Calculated properties

Within transition-state theory on r2SCAN+rVV10, the reaction O-H* + HfCp2Cl2 → O-Hf(C5H5)2Cl* + HCl (HfCp2Cl2 = dichlorobis(cyclopentadienyl)hafnium) on β-Si3N4(0001) with 6.0 OH and 6.0 NH per nm² (1.50 nm² cell, gas at 10 Pa) (remark: this method missed its lab check on sticking probabilities; the saddle may be that of another motion; the slab has a lower form) is found to have an activation energy of the reaction from the adsorbed state, from the local Arrhenius slope at 250 °C of 0.78 eV, a log10 of the frequency factor for reaction of the adsorbed molecule in s⁻¹ at 250 °C of 12.9, a log10 of the first-order rate constant for reaction of the adsorbed species, in s⁻¹, at 250 °C of 5.4, a base-10 logarithm of the reverse rate coefficient in s⁻¹ at 250 °C of 9.6 and a log10 of the reactive sticking probability at 250 °C of -5.9.
Within scalar-relativistic r2SCAN, the isolated neutral Na–Cd diatomic system (lowest state identified, spin-unrestricted SCF) is found to have a 2M_S at R = 0.2 Å of 1, a 2M_S at R = 0.25 Å of 1, a 2M_S at R = 0.3 Å of 1, a 2M_S at R = 0.35 Å of 1, a 2M_S at R = 0.4 Å of 3 and a 2M_S at R = 0.45 Å of 3.
Within RPBE + defect scattering theory, Cu on Mo's site in Mo3Si [Pm-3n] (remark: not checked against measurements) is found to have a residual resistivity increase per at.% of defects, dilute limit of 25.4 μΩ cm per at.%.
An In atom (with a share of the trapped electrons; neighbours O at 2.15, 2.21, 2.24 and 2.26 Å; nearest metal Zn at 2.72 Å; 4.64 Å from the defect) at an O vacancy holding one H (charge -1; as H on metal; the missing O was bonded to 1 In, 1 Ga and 2 Zn; nearest metals Zn at 1.9 Å, Ga at 1.9 Å, In at 2.2 Å, Zn at 2.3 Å and Zn at 3.4 Å) in amorphous phase of In-Ga-Zn-O with 5:1:6 cation stoichiometry was studied in r2SCAN meta-GGA (remark: such values missed their lab check, which had only other elements; a learned potential made the glass; it may ionize in a larger cell; metals trap two of the electrons, and in HSE06 such forms are almost never as stable as charge +1), where its ¹¹⁵In quadrupolar coupling constant C_Q equals -132 MHz and its EFG asymmetry parameter η equals 0.54.
The band of the Si-H stretch of SiH2 bonded to two Si (the higher in wavenumber of 2 such; one mode per cell) at the reacting site before the step Cl* + H* → HCl(g) (with one atom from each of two neighbouring top atoms that aren't dimerised (SiH-Cl and SiH-H); each site atom also has an outer H) on otherwise H-covered Si(001)-2×1 (2.4 nm² cell) was studied in r2SCAN+rVV10, where its harmonic wavenumber equals 2234 1/cm, its band position with Morse anharmonic correction equals 2159 1/cm and its harmonic wavenumber after deuteration (H → D) equals 1608 1/cm.
The reaction O-SiH3* + NH2 → O-SiH2* + NH3 (hydrogen abstraction by a radical; following O-H* + SiH3(NiPr2) → O-SiH3* + HNiPr2; the grafted Si is bonded to one O of the surface) on α-cristobalite SiO$_{2}$(101) surface with 4.9 single silanol groups/nm² (simulation box cross-sectional area: 1.63 nm2) was studied in transition-state theory on r2SCAN+rVV10 (remark: not checked against measurements; depends by tenths of an eV on whether the radical is hydrogen-bonded; depends on whether the radical takes a hydrogen bond), where its log10 of the gas-surface reaction rate per available site (s⁻¹) at a reactant partial pressure of 1 Torr and 100 °C equals 4.7, its log10 of the gas-surface reaction rate per available site (s⁻¹) at a reactant partial pressure of 1 Torr and 200 °C equals 4.1, its log10 of the gas-surface reaction rate per available site (s⁻¹) at a reactant partial pressure of 1 Torr and 300 °C equals 3.7, its log10 of the gas-surface reaction rate per available site (s⁻¹) at a reactant partial pressure of 1 Torr and 400 °C equals 3.5, its decadic logarithm of the unimolecular rate constant (s⁻¹) for reaction of the adsorbed complex at 100 °C equals 8.6 and its decadic logarithm of the unimolecular rate constant (s⁻¹) for reaction of the adsorbed complex at 200 °C equals 9.1.
the loss of one H atom from adsorbed CH$_{2}$CCHC to the Co/Si-terminated CoSi(100) surface, leaving CH$_{2}$CCC* and H* was studied in rev-vdW-DF2 (remark: this method missed its lab check), where its E$_{TS}$ − E$_{IS}$, with the adsorbed reactant as initial state equals 1.16 eV.
the transition state in the aqueous cleavage of the Ga-N bond of Ga(OH)2(H2O)-NHGa(OH)2(H2O) (a cluster model of GaN) by water (3 further explicit waters, in pure water, hydrolysis; at this point: Ga-N breaks) was studied in B3LYP-D4/C-PCM, where its interatomic distance r(Ga-N) for the bond to the departing group equals 2.903 Å and its imag. freq. (abs. value) equals 106 1/cm.